{"formula": "rutile SnO2", "sg": "#136", "case": "substitutional copper on the tin site (Cu(Sn)), charge 0, spin 3/2, about C2v symmetry, nucleus: Cu with 6 O at 1.92 to 2.08 Å, part of the defect and with the most spin", "xc": "HSE06", "remark": "the ground state is unsure", "Voronoi spin population of the atom [electrons]": 1.093, "l = 0 projected spin population in the atom's PAW sphere [electrons]": -0.008, "p contribution to the site's PAW-sphere spin magnetisation [electrons]": -0.011, "d-orbital spin population in the atom's PAW sphere [electrons]": 1.119}
{"formula": "baddeleyite-type HfO2", "case": "copper-yttrium pair (Cu(i)–Y(Hf)), charge -1, spin 1/2, about C1 symmetry, nucleus: Y with 7 O at 2.17 to 2.33 Å, part of the defect, 3.39 Å from the atom with the most spin", "xc": "HSE06", "remark": "this charge is never the stable one", "Voronoi spin population of the atom [electrons]": 0.000}
{"formula": "4H-SiC", "case": "ruthenium interstitial (Ru(i)), 4H polytype, charge +1, spin 1/2, about Cs symmetry, nucleus: Si with 4 C at 1.86 to 1.93 Å and 1 Ru at 2.63 Å, 2.63 Å from the atom with the most spin", "xc": "r2SCAN on HSE06 geometries", "Voronoi spin population of the atom [electrons]": 0.008}
{"formula": "AlN", "case": "vacancy-hafnium pair (v(Al)–Hf(Al)), charge +1, spin 3/2, about Cs symmetry, nucleus: Hf with 4 N at 1.96 to 2.07 Å, part of the defect, 4.47 Å from the atom with the most spin", "xc": "DD-PBE0 on HSE06 geometries", "remark": "the ground state is unsure", "Voronoi spin population of the atom [electrons]": -0.006}
{"formula": "beta-Si3N4", "sg": "P63/m", "case": "Al on Si's site next to Mg on Si's site, charge 0, spin 1/2, about C1 symmetry, nucleus: Si with 4 N at 1.72 to 1.74 Å, 1.73 Å from the atom with the most spin, mean of 2 alike", "xc": "r2SCAN on HSE06 geometries", "Voronoi spin population of the atom [electrons]": -0.004}
{"formula": "HfSiO4", "sg": "I41/amd", "case": "Ti on Hf's site next to interstitial H, charge 0, spin 1/2, about C1 symmetry, nucleus: Si with 4 O at 1.60 to 1.69 Å, 3.86 Å from the atom with the most spin", "xc": "DD-PBE0 on HSE06 geometries", "Voronoi spin population of the atom [electrons]": 0.000}
{"formula": "GaAs", "case": "hydrogen-tin pair (H(i)–Sn(Ga)), charge +1, spin 1/2, about C3v symmetry, nucleus: Ga with 4 As at 2.45 to 2.47 Å, 4.09 Å from the atom with the most spin, mean of 3 alike", "xc": "PBEsol on HSE06 geometries", "remark": "this charge is never the stable one", "Voronoi spin population of the atom [electrons]": 0.019}
{"formula": "Ge", "case": "hydrogen-silicon pair (H(i)–Si(Ge)), at the measured lattice, charge 0, spin 1/2, about C3v symmetry, nucleus: Ge with 4 Ge at 2.43 to 2.45 Å, 3.71 Å from the atom with the most spin, mean of 3 alike", "xc": "PBEsol on HSE06 geometries", "remark": "this charge is never the stable one; probably depends on the cell's size", "Voronoi spin population of the atom [electrons]": 0.010}